DFT results

## CaY2Au2CuIn3 in Amm2, (110) surface, 3.6 Å film
DFT (PBEsol) results
work function Φ: 3.25 eV